tricarbonyl(1,3-cyclohexadiene)ruthenium adsorbed on Si(100)-(2×1), with one OH and one H on each dimer, and every OH on the same side of the row, adsorbed without dissociation, 0.85/nm² | rev-vdW-DF2//r²SCAN+rVV10 (remark: not checked against measurements) | adsorption energy (negative if bound): -0.59 eV
amorphous SiO₂ with 4.1 OH groups/nm², surface O atom (bonded to Si, and to C of the adsorbate; accepting an H bond from O; 0.9 Å below the adsorbate-free surface's top heavy atom) beside reacted HCHO (inserted into a surface Si-O bond), adsorbed at an areal density of 0.69/nm² | HSE06 ΔSCF on r²SCAN+rVV10 geometries (remark: its lab check passed, but had no case like this; one small patch, and a learned potential made the glass; the surface is metastable, as it has a lower form; other products may be lower) | core-level O 1s binding energy (from the vacuum level of the adsorbate-free surface, calibrated to one measured line): 538.80 eV | core-level O 1s binding-energy shift (relative to the substrate's own line): 0.63 eV
sapphire (alumina), carbon incorporated on the aluminum sublattice next to fluorine incorporated on the oxygen sublattice (C_{Al}–F_{O}), charge +2, C1 symmetry, atom: the defect's F, with 3 Al as neighbours | r2SCAN meta-GGA | single-atom (Einstein) wavenumber (stiffest axis, with all other atoms held): 470 cm-1 | single-atom (Einstein) wavenumber (middle axis, with all other atoms held): 367 cm-1 | single-atom (Einstein) wavenumber (softest axis, with all other atoms held): 307 cm-1
rhombohedral indium gallium zinc oxide (ZnInGaO₄) (space group R3m), vanadium incorporated on the zinc sublattice, ordered model, q = +3, n_def = 1×10²⁰ cm⁻³, without phonon-carrier scattering | PBEsol (partly with r²SCAN force constants) + T-matrix and Boltzmann transport (remark: the same calculation in r2SCAN missed its lab check on dopants that give free carriers; the defect's scattering is probably a little low; the real, disordered material conducts heat much less well) | mean phonon-defect scattering rate from the force-constant change alone (0.5 THz): 0.097 ns⁻¹ | mean phonon-defect scattering rate from the force-constant change alone (1 THz): 1.7 ns⁻¹ | mean phonon-defect scattering rate from the force-constant change alone (1.5 THz): 12 ns⁻¹ | mean phonon-defect scattering rate from the force-constant change alone (2 THz): 140 ns⁻¹ | mean phonon-defect scattering rate from the force-constant change alone (3 THz): 76 ns⁻¹ | mean phonon-defect scattering rate from the force-constant change alone (4 THz): 110 ns⁻¹